Calculated properties

- triclinic cesium cadmium oxide (Cs₁₀Cd₂O₇) (P-1, no. 2): r2SCAN meta-GGA calculated density 4.92 g/cm3, formation energy with respect to competing phases 11 meV/atom, atomisation energy per atom 2.70 eV atom⁻¹
- monoclinic ScInSb₂O₈ (C2/c, no. 15): r2SCAN meta-GGA calculated density 6.19 g/cm3, atomisation energy per atom 4.99 eV atom⁻¹
- trigonal hafnium indium tin boride (Hf₃In₆Sn₃B₄) (P-3m1, no. 164): r2SCAN meta-GGA calculated density 8.64 g/cm3, formation energy with respect to competing phases 52 meV/atom, atomisation energy per atom 4.66 eV atom⁻¹, DOS(EF) 0.29 per eV per atom
- trigonal potassium beryllium fluoride (KBe₂F₅) (P321, no. 150): r2SCAN meta-GGA calculated density 2.40 g/cm3, formation energy with respect to competing phases 2 meV/atom, atomisation energy per atom 5.03 eV atom⁻¹
- trigonal hafnium copper phosphide (HfCu₂P₂) (P-3m1, no. 164): r2SCAN meta-GGA calculated density 8.05 g/cm3, atomisation energy per atom 4.92 eV atom⁻¹, DOS(EF) 0.101 per eV per atom
- zircon-type TmAsO₄: r2SCAN meta-GGA calculated density 6.78 g/cm3, formation energy with respect to competing phases -284 meV/atom
- orthorhombic potassium yttrium zinc telluride (KYZnTe₃) (Cmcm, no. 63): r2SCAN+rVV10 calculated density 4.92 g/cm3, formation energy with respect to competing phases 15 meV/atom, atomisation energy per atom 3.68 eV atom⁻¹
- tetragonal Mn₂Ni₃Sn₂ intermetallic (P-4m2, no. 115): r2SCAN meta-GGA calculated density 8.25 g/cm3, formation energy with respect to competing phases -8 meV/atom, atomisation energy per atom 4.08 eV atom⁻¹, DOS(EF) 0.48 per eV per atom
- rhombohedral platinum bismuth antimonide (Pt₂Bi₃Sb) (R-3, no. 148): r2SCAN+rVV10 calculated density 12.74 g/cm3, formation energy with respect to competing phases 19 meV/atom, atomisation energy per atom 4.10 eV atom⁻¹, DOS(EF) 0.23 per eV per atom
- PbThTe3 (Pnma): r2SCAN+rVV10 calculated density 7.92 g/cm3, atomisation energy per atom 4.43 eV atom⁻¹
- tetragonal YSbSe (I4/mmm, no. 139): r2SCAN+rVV10 calculated density 6.37 g/cm3, formation energy with respect to competing phases 16 meV/atom, atomisation energy per atom 4.82 eV atom⁻¹, DOS(EF) 0.08 per eV per atom
- orthorhombic LiZn(CO₃)(OH) (Pmn2₁, no. 31): r2SCAN meta-GGA calculated density 2.97 g/cm3, formation energy with respect to competing phases -4 meV/atom, atomisation energy per atom 4.70 eV atom⁻¹